Simulation summary

[PBE+D3(BJ)] TaWMo2Se8 (space group Pmm2), +3% biaxial (010) strain at constant perpendicular cell length: ΔE vs. the undeformed cell = 23.15 meV/atom, average in-plane stress (tensile positive) = 5.898 GPa
[PET-OMat-S (machine-learned potential)] PtVGeSi (space group Pm), +3% biaxial (001) strain at constant perpendicular cell length: ΔE vs. the undeformed cell = 25.34 meV/atom, average in-plane stress (tensile positive) = 8.129 GPa
[GGA-PBEsol] ordered Si0.25Ge0.75O2 (space group Immm), (001) plane strained biaxially by -1.5%: ΔE vs. the undeformed cell = 9.817 meV/atom, average in-plane stress (tensile positive) = -11.43 GPa
[PET-OMat-S (machine-learned potential)] ordered GaP0.2As0.8 (space group R3m), +1.5% biaxial (0001) strain at constant perpendicular cell length: ΔE vs. the undeformed cell = 5.050 meV/atom, average in-plane stress (tensile positive) = 2.215 GPa
[PET-MAD-S 1.6+D3(BJ) (machine-learned potential)] ZnTe (space group P63mc), +2% biaxial (0001) strain at constant perpendicular cell length: ΔE vs. the undeformed cell = 7.876 meV/atom, average in-plane stress (tensile positive) = 2.173 GPa
[GGA-PBE] AuCuSn2 (space group P-3m1), ε = +1.5% along [1-100], all other strain components zero: ΔE vs. the undeformed cell = 1.115 meV/atom, uniaxial stress (+ tensile, − compressive) = 1.369 GPa
[GGA-PBEsol] rock salt ScN, (111) plane strained biaxially by +3%: ΔE vs. the undeformed cell = 29.26 meV/atom, average in-plane stress (tensile positive) = 13.16 GPa
[r²SCAN+D3(BJ)] SiCl3 (space group C2/m), sheared by +2.25% between the [010] and [100] axes: ΔE vs. the undeformed cell = 0.296 meV/atom, shear stress = 0.142 GPa
[MACE-MPA-0 (machine-learned potential)] CdZnGeO4 (space group Imma), +1.5% biaxial (010) strain at constant perpendicular cell length: ΔE vs. the undeformed cell = 5.295 meV/atom, average in-plane stress (tensile positive) = 4.530 GPa
[GFN1-xTB (tight binding)] 3R-WS2 (space group R3m), -4.5% biaxial (0001) strain at constant perpendicular cell length: ΔE vs. the undeformed cell = 58.51 meV/atom, average in-plane stress (tensile positive) = -13.60 GPa
[GFN1-xTB (tight binding)] HfTi3VN5 (space group Cm), (100) plane strained biaxially by -1%: ΔE vs. the undeformed cell = 2.102 meV/atom, average in-plane stress (tensile positive) = -4.617 GPa
[GGA-PBEsol] InGaAl2N4 (space group Pm), uniaxial strain ∥ [100]: -0.75%: ΔE vs. the undeformed cell = 0.652 meV/atom, uniaxial stress (+ tensile, − compressive) = -2.227 GPa